DFT results

* hexagonal Ni7Sn [P-6m2], platinum at the nickel position (site 1 of 3), 1 out of 21: DFT (r2SCAN) density of states N(E) averaged over approximately E_F ± 0.4 eV 1.110 states/eV per atom, DOS spin polarization near E_F -59.94 %, total spin moment m_s of the cell 10.47 μB, largest atomic spin magnetic moment 0.807 μB
* monoclinic Sn3Ge2S2Se8 [Cm], 2D slab, thickness of 2 layers: DFT-LDA (remark: doubtful) electron affinity χ 5.82 eV
* orthorhombic La5Ir2Sb [Fmmm], indium at the antimony position, 1 out of 4: DFT (PBEsol) a-axis length 11.35 Å, unit-cell parameter b 11.36 Å, c-axis length 13.79 Å, ⟨d_NN⟩ (dopant site, 10-fold coordination) 3.423 Å, change in cell volume per atom 0.396 %
* In4NP3, thin (11-20)-oriented layer, ≈10 Å thick, P → As substitution at the outermost P sites: hybrid DFT (HSE06) calculated E_g^dir 1.249 eV
* monoclinic Cs2PbSbH [P21/m]: r2SCAN+rVV10 calculated E_g^dir 0.540 eV
* orthorhombic CdZnSSe(1 0 0) surface [Pmn21], thickness t = 8.1 Å: r2SCAN+D4 electron affinity χ 3.81 eV
* tetragonal Hf3Pd5(1 1 0) surface [P4/mmm], thickness t = 7.2 Å: hybrid DFT (HSE06) (remark: doubtful: it includes the strain energy of another functional's geometry) surface energy γ 1.63 J/m²
* orthorhombic Sr2HgP2 [Cmc21]: DFT (r2SCAN) a-axis length 4.341 Å, unit-cell parameter b 16.60 Å, c-axis length 7.496 Å